Computed values

Sc$_6$Co$_5$Rh [Cmmm, No. 65] by DFT-r2SCAN → Sc 3d PDOS at E$_F$ (states/eV/Sc atom) 0.21, Co 3d PDOS at E$_F$ (states/eV/Co atom) 0.12, Rh 4d PDOS at E$_F$ (states/eV/Rh atom) 0.12